{"formula": "SiICH3(ads) → SiCH3(ads) + I(ads) on Si-terminated PtSi(011) (axes b < a < c)", "xc": "RPBE//rev-vdW-DF2", "ETS − EIS, with the adsorbed reactant as initial state [eV]": 0.18}
{"formula": "CH3C* → CH3* + C* on Si-terminated Mo3Si(110)", "xc": "rev-vdW-DF2", "remark": "this method missed its lab check", "ETS − EIS, with the adsorbed reactant as initial state [eV]": 1.77}
{"formula": "Mo(CH2CHCH2)(CO)2* dissociation into Mo(CH2CHCH2)(CO)* and CO* on Mo(110)", "xc": "r2SCAN+rVV10//rev-vdW-DF2", "remark": "the same calculation in rev-vdW-DF2 missed its lab check", "ETS − EIS, with the adsorbed reactant as initial state [eV]": 0.39}
{"formula": "reaction Ta((CH3)3CN)(N(CH3)2)* → Ta((CH3)3CN)* + N(CH3)2* on N-terminated ε-TaN(10-11)", "xc": "optB88-vdW//rev-vdW-DF2", "remark": "the same calculation in rev-vdW-DF2 missed its lab check; only an estimate, as no saddle converged", "ETS − EIS, with the adsorbed reactant as initial state [eV]": 0.67}